Calculated properties

A substrate-free layer, 1.89 nm thick, parallel to the (111) plane of Al₃Sc (Pm-3m) (thickness: 8 atomic layers, top-side adsorbate: ordered N at 3.5 atoms/nm², temperature: 300 K, transport direction: [1-21]) was studied in RPBE on rescaled r2SCAN geometries (remark: not checked against measurements), where its Sharvin conductance per width GSh/W at a Fermi-level offset of -0.2 eV equals 9.78 G₀/nm, its Sharvin conductance per width GSh/W at a Fermi-level offset of -0.1 eV equals 8.84 G₀/nm, its Sharvin conductance per width GSh/W at a Fermi-level offset of +0.1 eV equals 7.46 G₀/nm and its Sharvin conductance per width GSh/W at a Fermi-level offset of +0.2 eV equals 7.80 G₀/nm.
Rh(CH2CHCCH2)Cp adsorbed on Rh(211) was studied in rev-vdW-DF2 (remark: this method missed its lab check), where its formation energy w.r.t. Rh(s) + CH₄(g) + H₂(g) equals 6.85 eV.
An O atom (bonded to C, and to Si of the surface) of intact adsorbed EtCOOH on surface of dried amorphous SiO₂, with exposed Si atoms under strain and 1.4 free OH per square nanometre (coverage = 0.69/nm2) was studied in r2SCAN ΔSCF on r2SCAN+rVV10 geometries (remark: its lab check passed, but had no case like this; one small patch, and a learned potential made the glass; the surface is metastable, as it has a lower form; at best metastable, as a reacted form is lower), where its EB(O 1s) (adsorbate-free surface E_vac = 0, calibrated to one experimental line) equals 539.73 eV, its O 1s binding energy shift relative to the substrate peak equals 1.56 eV, its O 1s core-level shift excluding final-state screening, relative to the same line of the substrate equals 1.53 eV and its relaxation contribution to the O 1s chemical shift with respect to the substrate peak equals 0.03 eV.
An O atom (neighbours Zn at 2.00 Å (which has 4 O), In at 2.04 Å (5 O), Ga at 2.04 Å (5 O), In at 2.33 Å (5 O); 2.92 Å from the defect) at an O vacancy (charge 0; the missing O was bonded to 2 In and 2 Zn; nearest metals Zn at 1.7 Å, In at 1.9 Å, In at 2.1 Å, Zn at 2.6 Å and Zn at 3.2 Å) in InGaZnO₄ quenched into the amorphous state at 270 K ps⁻¹ (1 eV smearing, energy calibration from the experimental ZnO peak position) was studied in r2SCAN with half a core hole (remark: not checked against measurements; a learned potential made the glass), where its O K-edge absorption cross section at the 1st of 4 peaks equals 0.63 Mb, its cross section at the 2nd of 4 maxima in the O K-edge NEXAFS equals 0.67 Mb, its O K-edge absorption cross section at the 3rd of 4 peaks equals 1.23 Mb and its O K-edge XAS peak cross-section (peak 4 of 4) equals 0.51 Mb.
Within B2GP-PLYP-D3(BJ)//ωB97X-D3(BJ), the gas-phase dissociative electron attachment e⁻ + SnCl3(OSiMe3) → SnCl2(OSiMe3)⁻ + Cl (remark: not checked against measurements) is found to have a thermodynamic threshold energy at 0 K of -0.40 eV.
Within HSE06 hybrid DFT, the V_{Al} defect in α-Al₂O₃ (R-3c) (charge +3, spin 2, about C1 symmetry, nucleus: O with 4 Al at 1.87 to 1.99 Å, 2.31 Å from the atom with the most spin) (remark: a lower, rearranged state exists; the state is in doubt; the ground state is unsure) is found to have a PAW-sphere p spin population of the atom of 0.119 electrons.
Within PBEsol ΔSCF on r2SCAN+rVV10 geometries, a surface Si atom (bonded to 3 Si, and to N of the adsorbate; 1.2 Å below the adsorbate-free surface's top heavy atom) beside reacted NF3 (split into FN (on Si) and 2 × F (on Si)) on Si(100)-(2×1):H with H–Si–Si–H dimers (coverage = 0.85/nm2) (remark: other products may be lower) is found to have an EB(Si 2p3/2) (adsorbate-free surface E_vac = 0, calibrated to one experimental line) of 104.64 eV and a Si 2p3/2 binding energy shift relative to the substrate peak of 0.65 eV.
Within ωB97M-V//ωB97X-D3(BJ), the gas-phase dissociation SiI2 → SiI + I (remark: not checked against measurements) is found to have a BDE at 0 K of 2.82 eV.